La2PtSe (lanthanum platinum selenide) (space group R-3m, #166), point defect S_Se, 1 of 7 replaced by HSE06 → D(E) averaged from about 0.4 eV below to about 0.4 eV above EF 0.571 states/eV per atom
MgNiSi3 (magnesium nickel silicide) (space group I4mm, #107) by HSE06 → D(E) averaged from about 0.4 eV below to about 0.4 eV above EF 0.283 states/eV per atom
Ta3Ti2VC6 (tantalum titanium vanadium carbide) (space group P-1, #2), point defect W_Ta (site 2 of 2), 1 of 6 replaced by HSE06 → D(E) averaged from about 0.4 eV below to about 0.4 eV above EF 0.278 states/eV per atom
Sc-Pd-Ni compound ScPdNi4 (space group F-43m, #216), point defect Zr_Sc, 1 of 4 replaced by optPBE-vdW → D(E) averaged from about 0.4 eV below to about 0.4 eV above EF 1.294 states/eV per atom
Sr2VNbO6 (strontium vanadium niobium oxide) (space group C2/m, #12), point defect Ba_Sr, 1 of 6 replaced by HSE06 → D(E) averaged from about 0.4 eV below to about 0.4 eV above EF 0.004 states/eV per atom, total spin magnetic moment of the cell 6 μB, largest on-site spin moment 1.514 μB
Ba-Pd-Ga compound BaPd2Ga (space group Pmmn, #59), point defect Ba_i[0], 32-site supercell by r²SCAN+SOC → D(E) averaged from about 0.4 eV below to about 0.4 eV above EF 0.367 states/eV per atom
Hf2AsP (space group R3m), Sc substituting for Hf (site 2 of 2), 1 in 26 by PBEsol → D(E) averaged from about 0.4 eV below to about 0.4 eV above EF 0.213 states/eV per atom
W2MnB2 (tungsten manganese boride) (space group P4/mbm, #127), point defect Re_Mn, 1 of 6 replaced by r2SCAN (remark: not the ground state) → D(E) averaged from about 0.4 eV below to about 0.4 eV above EF 0.369 states/eV per atom, DOS spin polarization near EF -7.03 %, total spin magnetic moment of the cell 11.89 μB, largest on-site spin moment 2.485 μB
Ba-Sr-Zn compound BaSrZn2 (space group R3m, #160), point defect Ba_Sr[0], 28-site supercell by PBEsol → D(E) averaged from about 0.4 eV below to about 0.4 eV above EF 0.957 states/eV per atom
Ta-Nb-Pd compound Ta5Nb4Pd (space group P4/mmm, #123) by PBEsol → D(E) averaged from about 0.4 eV below to about 0.4 eV above EF 1.106 states/eV per atom
Mo3ReS6Te2 (space group P1, #1), point defect I_S (site 6 of 6), 1 of 12 replaced by HSE06+D3(BJ) (remark: doubtful: a missing or small moment may come from starting with too little spin, or none) → D(E) averaged from about 0.4 eV below to about 0.4 eV above EF 0.181 states/eV per atom
SrLaCu2As2 (strontium lanthanum copper arsenide) (space group P-3m1, #164) by HSE06 → D(E) averaged from about 0.4 eV below to about 0.4 eV above EF 0.269 states/eV per atom